r²SCAN gives ZnSe (F-43m) with 6.25% of the Zn atoms replaced by Al (1.4×10²¹ cm⁻³) (periodic dopants in charge state q = 0, undoped lattice parameters from r2SCAN, w/o SOC) (remark: not checked against measurements) an E$_{F}$ − E$_{C}$ (rigid-band approximation, undoped host at the same electron concentration) of 1.350 eV and a density of states at E$_{F}$ with the host bands unperturbed and E$_{F}$ shifted to give the same electron concentration of 6e+21 per eV per cm³. binary-encounter-Bethe (BEB) theory on G0W0 levels//ωB97X-D3(BJ) gives gaseous ZnMe(NEt2) (name: (diethylamido)(methyl)zinc) (remark: this method missed its lab check) a peak electron-impact total ionization cross section (TICS) of 20.3 Å². ωB97M-V/SMD//B3LYP-D4 with no outer waters gives the aqueous [Pb(C$_{2}$H$_{7}$NO)$_{2}$(H$_{2}$O)]²⁺ ion (roughly square pyramidal, singlet, ligand bound by 2 alcohol OH and 2 amine N, protonated at coordinated alcohol O ×2; ligand, in any protonation state: ethanolamine) an IAO-derived charge on the lead atom of 1.23 e, a mean intrinsic atomic orbital charge per ethanolamine ligand of 0.35 e, an IAO charge on the water ligand of 0.08 e and a charge of the most positive hydrogen atom in the intrinsic atomic orbital basis of 0.421 e. HSE06 ΔSCF on r2SCAN+rVV10 geometries predicts that a surface Al atom (bonded to 3 O, and to O of the adsorbate; 0.2 Å below the adsorbate-free surface's top heavy atom) beside intact adsorbed EtOH on clean amorphous Al$_{2}$O$_{3}$ (surface concentration Γ = 0.90 nm⁻²) (remark: one small patch, and a learned potential made the glass; at best metastable, as a reacted form is lower) has an Al 2p3/2 CLS relative to the substrate component of -0.49 eV.